Ni2YB2C(100) surface [I4/mmm, tetragonal], 7.0-Å-thick slab by DFT (PBEsol) → density of states within about 0.2 eV of the Fermi energy 0.472 states/eV per atom